{"formula": "ZrTi3S6O2", "sg": "Amm2", "xc": "r²SCAN+rVV10", "remark": "doubtful", "CBM effective mass [m_e]": 0.37}
{"formula": "Li2NbBiO6", "sg": "R-3", "xc": "GGA-PBE", "CBM effective mass [m_e]": 0.74}
{"formula": "triclinic In₂Al₃GaN₆", "sg": "P1", "xc": "GGA-PBEsol", "CBM effective mass [m_e]": 0.21}
{"formula": "orthorhombic ScAlO₃", "sg": "Imma", "xc": "r²SCAN", "CBM effective mass [m_e]": 1.62}
{"formula": "SnSi2C3", "sg": "Cmc21", "xc": "PBE+D3", "CBM effective mass [m_e]": 0.34}
{"formula": "monoclinic Hf₂SnS₂Se₄", "sg": "Cm", "xc": "PBE+rVV10L", "remark": "doubtful", "CBM effective mass [m_e]": 0.63}
{"formula": "hexagonal BP", "sg": "P6₃/mmc", "case": "2D slab, 2-layer stack", "xc": "SCAN", "CBM effective mass [m_e]": 0.11}
{"formula": "rhombohedral Sb₂Te₃", "case": "2D slab, 2-layer stack", "xc": "DFT-LDA", "CBM effective mass [m_e]": 0.08}
{"formula": "rhombohedral MgCdTi₂O₆", "sg": "R3", "xc": "GGA-PBE", "remark": "doubtful", "CBM effective mass [m_e]": 2.84}
{"formula": "BiNbC2", "sg": "R3m", "xc": "PBE+D3(BJ)", "CBM effective mass [m_e]": 0.46}
{"formula": "orthorhombic Ga₂Al₂BiAs₃", "sg": "Fmm2", "xc": "GGA-PBEsol", "CBM effective mass [m_e]": 0.03}
{"formula": "monoclinic Ba₂SiGeO₆", "sg": "P2₁", "xc": "GGA-PBEsol", "CBM effective mass [m_e]": 0.43}
{"formula": "orthorhombic Mg₂CdSe₂S", "sg": "Cmc2₁", "xc": "DFT-LDA", "CBM effective mass [m_e]": 0.17}
{"formula": "tetragonal Ca₄AsSbO", "sg": "I4mm", "xc": "GGA-PBEsol", "CBM effective mass [m_e]": 0.23}
{"formula": "Hf₂SnS₃O₃", "case": "2D slab", "xc": "GGA-PBE", "CBM effective mass [m_e]": 1.14}
{"formula": "monoclinic HfZrS₄", "sg": "C2/m", "case": "2D slab, 2-layer stack", "xc": "GLLB-SC", "remark": "doubtful", "CBM effective mass [m_e]": 0.55}
{"formula": "monoclinic Ag₆AsPS₈", "sg": "Pm", "xc": "GGA-PBE", "CBM effective mass [m_e]": 0.18}
{"formula": "orthorhombic MgZnSc₂Al₂O₈", "sg": "Imm2", "xc": "GGA-PBEsol", "CBM effective mass [m_e]": 0.41}
{"formula": "Cs4RbCa2As3", "sg": "I4/mmm", "xc": "AM05", "CBM effective mass [m_e]": 0.20}
{"formula": "Cd2Zn2PbGeO8", "sg": "Pmm2", "xc": "r²SCAN", "CBM effective mass [m_e]": 0.18}
{"formula": "tetragonal YSc₂N₃", "sg": "I4/mmm", "xc": "r²SCAN", "remark": "doubtful", "CBM effective mass [m_e]": 0.23}
{"formula": "beta-ZrNCl", "xc": "PBE+D3(BJ)", "CBM effective mass [m_e]": 0.85}
{"formula": "trigonal MgCd₂Cl₆", "sg": "P3̄1m", "case": "2D slab, 1 ML", "xc": "r²SCAN+D3(BJ)", "CBM effective mass [m_e]": 0.50}
{"formula": "GeSnSi2O8", "sg": "P3", "xc": "GGA-PBE", "CBM effective mass [m_e]": 0.58}
{"formula": "InAlO3", "sg": "R32", "xc": "GGA-PBE", "CBM effective mass [m_e]": 0.25}
{"formula": "O1-NiO₂", "sg": "P3̄m1", "case": "2D slab, 1 ML", "xc": "PBE+D3(BJ)", "CBM effective mass [m_e]": 1.03}
{"formula": "tetragonal LuOBiS₂", "sg": "P4/nmm", "case": "2D slab, 1 ML", "xc": "PBE+D3(BJ)", "CBM effective mass [m_e]": 0.14}
{"formula": "monoclinic Ti₂GeO₆", "sg": "C2", "xc": "PBE+U", "remark": "doubtful", "CBM effective mass [m_e]": 1.67}
{"formula": "trigonal In₃Ga₃SbP₅", "sg": "P31m", "xc": "GGA-PBE", "CBM effective mass [m_e]": 0.09}
{"formula": "Al5GaN6", "sg": "P31m", "xc": "r²SCAN+D4", "CBM effective mass [m_e]": 0.30}
{"formula": "NaAg3I4", "sg": "P-43m", "xc": "GGA-PBE", "CBM effective mass [m_e]": 0.23}
{"formula": "rhombohedral Zn₅Se₂Te₃", "sg": "R3m", "xc": "WC", "CBM effective mass [m_e]": 0.08}